{"formula": "NiCu2Al4", "sg": "I4/mmm", "case": "neutral Ni-on-Al antisite, 28-atom cell, from the pure elements", "xc": "DFT-r2SCAN", "formation energy E_f [eV]": 0.40}
{"formula": "FeCoNi10", "sg": "C2/m", "xc": "DFT-PBEsol", "atomic volume [Å³/atom]": 10.4}
{"formula": "Ca4H3F5", "sg": "P-43m", "xc": "HSE06+BSE", "50th-percentile optical transition energy [eV]": 8.074}
{"formula": "La2AgAu3Sn4", "sg": "P-4m2", "xc": "optPBE-vdW", "DOS near EF (about ±0.4 eV) [states/eV per atom]": 0.405}
{"formula": "Hf2Zr5TaON7", "sg": "P1", "case": "widely separated impurity pair", "xc": "PET-OMat-S (machine-learned potential)", "E_int of the pair (< 0 for attraction) [eV]": 0.170}
{"formula": "CrB-type YGe", "xc": "optB88-vdW", "DOS near EF (about ±0.2 eV) [states/eV per atom]": 0.507, "mean magnitude of the group velocity on the Fermi surface [10⁵ m/s]": 4.633}
{"formula": "LaPSe", "sg": "Pnma", "case": "(010) surface, 11.6 Å film", "xc": "HISS+SOC", "remark": "doubtful: the gap is so narrow that the bands may be crossed or inverted", "calculated lowest direct bandgap [eV]": 0.129}
{"formula": "Sc4S3", "sg": "Cmmm", "case": "neutral Va(S) defect (site 1 of 2), 28-atom host supercell", "xc": "optB88-vdW", "DOS near EF (about ±0.4 eV) [states/eV per atom]": 0.657}
{"formula": "NbRu2Al", "sg": "Fm-3m", "case": "Cu substituting for Al, 1 in 8", "xc": "DFT (LDA)", "DOS near EF (about ±0.4 eV) [states/eV per atom]": 0.414}
{"formula": "Pb2CdSnS4", "sg": "Pmm2", "case": "neutral Va(S) defect (site 2 of 4), 32-atom host supercell", "xc": "DFT-r2SCAN", "mean radial displacement of the defect's first coordination shell (positive outward) [Å]": -0.048, "largest displacement magnitude among host-lattice atoms [Å]": 0.437}
{"formula": "SnGe8C", "sg": "R3m", "xc": "DFT-r2SCAN", "atomic volume [Å³/atom]": 21.8}
{"formula": "BaSi2", "sg": "P4332", "case": "Zr(Ba) defect, sublattice concentration 1/8", "xc": "PET-OMat-S+D3(BJ) (machine-learned potential)", "energy of substitution [eV]": 1.50}
{"formula": "InGaAl5P7", "sg": "R3m", "case": "neutral Va(Al) defect (site 4 of 5), relative to the pure elements, supercell of 42 atoms", "xc": "DFT-PBEsol", "formation energy E_f [eV]": 5.04}
{"formula": "YScIn2N4", "sg": "P4mm", "xc": "HSE12s", "calculated lowest direct bandgap [eV]": 1.870}
{"formula": "La4Ir2Rh", "sg": "C2/m", "xc": "HSE12s", "calculated band gap [eV]": 0.00}
{"formula": "H6AsNO4", "sg": "I-42d", "case": "Si substituting for As, 1 in 4", "xc": "r²SCAN+D3(BJ)", "remark": "doubtful: the cell's symmetry or starting geometry may have kept it from a lower structure", "largest single-site spin moment (m_max) [Bohr magnetons]": 0.177}
{"formula": "Mn2Ge", "sg": "P-62m", "case": "(10-10) slab, 16.7-Å-thick slab", "xc": "DFT-r2SCAN", "magnetic moment per atom [μ_B/atom]": 2.22}
{"formula": "NbRhCuIn", "sg": "F-43m", "case": "(110) slab, 4.4-Å-thick slab", "xc": "r²SCAN+rVV10", "WF [eV]": 4.38}
{"formula": "Sr4Cu3Ga", "sg": "Pmm2", "xc": "DFT-HSE06", "DOS near EF (about ±0.4 eV) [states/eV per atom]": 0.567}
{"formula": "Fe5Pt2PdNi2", "sg": "Pmmm", "case": "(110) slab, 8.5-Å-thick slab", "xc": "HSE12s", "remark": "doubtful: the cells may be in different spin or electronic states, so their differences needn't come from the stated change", "DOS near EF (about ±0.2 eV) [states/eV per atom]": 0.294, "spin polarization near EF [%]": -23.67, "largest single-site spin moment (m_max) [Bohr magnetons]": 3.609}
{"formula": "HfTe5", "sg": "Cm", "case": "sheet, thickness of 3 layers", "xc": "N12-SX", "remark": "doubtful", "ionization potential [eV]": 4.67}
{"formula": "Ti4Al5", "sg": "I4/mmm", "case": "neutral Ti(Al) defect (next to 8 Al and 4 Ti), 27-atom cell, Al-rich growth conditions", "xc": "DFT-PBEsol", "formation energy E_f [eV]": 1.73}
{"formula": "Cu14ZnGe", "sg": "Amm2", "case": "neutral Cu vacancy (site 2 of 7), 48-atom cell, from the pure elements", "xc": "DFT-HSE06", "remark": "doubtful: it includes the strain energy of another functional's geometry", "formation energy E_f [eV]": 1.06}
{"formula": "Mg2NbPd3", "sg": "P4/mmm", "case": "(101) slab, 5.6-Å-thick slab", "xc": "DFT-PBEsol", "DOS near EF (about ±0.2 eV) [states/eV per atom]": 0.587}